Calculated properties

compound, space group, theory, crystal density [g/cm3], nearest-neighbor distance averaged over all atoms [Å], lattice constant a [Å], length of lattice vector b [Å], c lattice constant [Å], ⟨d⟩ from the Pb site to its 12 NNs [Å]
Ag5 Cd1 Pb2, "Pmm2, No. 25", PBEsol, 11.05, 2.909, 4.764, 6.094, 5.518, 3.092